barium cadmium oxide (Ba₂CdO₃) (space group I4/mmm, no. 139) / GGA-PBEsol / bulk modulus K 65 GPa
tin platinum oxide (SnPt₂O₆) (space group C2/m, no. 12) / rev-vdW-DF2 (remark: doubtful) / effective mass of electrons 1.00 mₑ
gold molybdenum oxide (Au₂MoO₄) (space group Fd3̄m, no. 227) / GGA-PBEsol / effective mass of electrons 1.00 mₑ
CdNbPt2 (space group P4/mmm) / TPSS / density of states N(E) averaged over approximately E_F ± 0.2 eV 0.410 states/eV per atom / ⟨v_F⟩ 6.220 10⁵ m/s